Calculated properties

With transition-state theory on r2SCAN+rVV10, we obtain for the reaction MoOCl4 → MoOCl3* + Cl* at a full inhibitor layer of bis(dimethylamino)dimethylsilane (bound by SiMe2(NMe2)2 → SiC4H12N* + C2H6N*; 1.3 per nm²) on bare W(110) (1.48 nm² cell, gas at 10 Pa) (remark: not checked against measurements; from a constrained structure, not a true saddle; with estimated vibrations) a base-10 logarithm of the reactive sticking coefficient, 400 °C of 0.0.
With transition-state theory on rev-vdW-DF2//r2SCAN+rVV10, we obtain for the reaction [C4H9S]* + MoF6 → F* + [C4H9S]MoF5* at a full inhibitor layer of butanethiol (bound by BuSH → C4H9S* + ½ H2; 5.6 per nm²) on clean (100)-oriented TiN surface (1.78 nm² cell, gas at 10 Pa) (remark: not checked against measurements; from a constrained structure, not a true saddle; the reference layer relaxed to a lower form; the top may be a constrained point on the way into the layer; with estimated vibrations) a base-10 logarithm of the reactive sticking coefficient, 400 °C of -15.0.
With transition-state theory on rev-vdW-DF2//r2SCAN+rVV10, we obtain for the reaction MoCl5 → MoCl4* + Cl* at a full inhibitor layer of trimethoxy(phenyl)silane (bound by SiPh(OMe)3 → SiC9H13O3* + ½ H2; 1.3 per nm²), less one molecule per cell, on clean Mo(110) (1.54 nm² cell, gas at 10 Pa) (remark: not checked against measurements; an upper limit; with estimated vibrations) a base-10 logarithm of the reactive sticking coefficient, 400 °C of 0.0.
Calculations on the reaction O-H* + Ti(NMe2)4 → O-Ti(NMe2)3* + HNMe2 (Ti(NMe2)4 = tetrakis(dimethylamido)titanium) on methylated amorphous SiO2 (a model of SiOCH), with 2.8 Si-CH3 and 1.4 OH per nm² (1.45 nm² cell, gas at 10 Pa) with transition-state theory on HSE06-D3(BJ)//r2SCAN+rVV10 (remark: r2SCAN+rVV10 missed its lab check on sticking probabilities; an upper limit; no saddle was found; one patch of a glass that a learned potential made; the slab may have a lower form) yield a base-10 logarithm of the reactive sticking coefficient, 250 °C of 0.0.